DFT results

We ran PBEsol on antiperovskite Co3InN (keeping the Co3PdN lattice) (remark: without LO-TO splitting) and found that its ω_max(Γ) is 571 cm^-1.

When RhAl3 [Cmcm] (keeping the AgAl3 lattice) is calculated with rMS-RPBEl, the N(E) within ~0.2 eV of EF is 0.440 states/eV per atom.